Calculated properties

Crystal, System, Method, Remark, (+4/-2) trap energy level above the β-Ga2O3 valence band (E_T − E_V) [eV]
C on O's site near the interface of amorphous SiO2 on β-Ga2O3(-201), 3.2 Å on the β-Ga2O3 side of interface 1, DFT (r2SCAN), one site in one model; includes a wider rearrangement of the stack; an unsure charge correction; the same calculation in HSE06 missed its lab check, 1.95